With HSE06 on r2SCAN geometries, we obtain for a Ga atom (bonded to 5 O; 3.21 Å from the defect) at interstitial H (charge -1; as a hydroxyl; nearest metals Ga at 2.3 Å, Ga at 2.5 Å, Ga at 2.6 Å, Ga at 2.9 Å and Ga at 3.2 Å) in non-crystalline Ga$_{2}$O$_{3}$ (remark: such values missed their lab check; a learned potential made the glass; metals trap two of the electrons, and in HSE06 such forms are almost never as stable as charge +1; includes a lasting rearrangement of the glass) a ⁷¹Ga quadrupole coupling C_Q (eQV_zz/h) of 21.6 MHz.